Hf2Se3 (C2/c), (010) surface, 11.1 Å film by r2SCAN => theoretical E_gap 0.00 eV
BaZnIn4(110) surface (Cmcm, no. 63), film 9.0 angstroms in thickness by r2SCAN => theoretical E_gap 0.00 eV
LiTaCoAl (F-43m), (110) surface, 12.5 Å film by HSE06 => theoretical E_gap 0.00 eV
TiTaGe(001) surface (I4/mmm, no. 139), film 14.1 angstroms in thickness by r2SCAN => theoretical E_gap 0.00 eV
Cs2KI3(11-20) surface (P-3m1, no. 164), film 10.5 angstroms in thickness by r2SCAN => theoretical E_gap 4.17 eV
BaLaAgS3(010) surface (P2_1/m, no. 11), film 4.2 angstroms in thickness by BLYP => theoretical E_gap 2.52 eV
In2Ga2BAs5 (Cm) by PBEsol (remark: doubtful: the gap is so narrow that the bands may be crossed or inverted) => theoretical E_gap 0.09 eV
PdCu2(001) surface (I4/mmm, no. 139), film 13.4 angstroms in thickness by LDA => theoretical E_gap 0.00 eV
Ag2HgGeS3Se(010) surface (Cm, no. 8), film 7.9 angstroms in thickness by PBEsol => theoretical E_gap 1.52 eV
MgTi3O6, (11-20)-cut slab, approximately 8 Å thick, indexed in the ordered unit cell, with C on the outermost O sites by HSE06 => theoretical E_gap 1.06 eV
TaTi2O6(001) surface (P4_2/mnm, no. 136), film 8.9 angstroms in thickness by PBEsol+DMFT => theoretical E_gap 1.14 eV
Fe3As (Pm-3m, no. 221) by HSE06 => theoretical E_gap 0.00 eV